Computed values

compound; symmetry; theory; remark; formation energy [eV/atom]
ZnCaSi2N4; #82; PET-MAD-S 1.6 (machine-learned potential); -; -1.15
SnGeSi6; P3m1; AM05; doubtful: it includes the strain energy of another functional's geometry; 0.09
ScLaO2; #166; MS-B86bl; -; -2.79
KBaSF; P4/nmm; PET-MAD-S 1.6 (machine-learned potential); -; -2.58
Cu2YLa; #38; r2SCAN+SOC; -; -0.18
Sc2AuAl; P4/mmm; DFT-HSE06; -; -0.66
In3Ni2IrMg3; #189; DFT-r2SCAN; -; -0.19
ZnSrBaP2; #36; PET-OMat-S (machine-learned potential); -; -0.93